- BeNaAgSiSe4 [I-4]: PET-OMat-S (machine-learned potential) (remark: doubtful: the cell and its end members may not have kept one structure) mixing enthalpy with respect to I-4 BeAg2SiSe4 and I-4 BeNa2SiSe4 19.26 meV per atom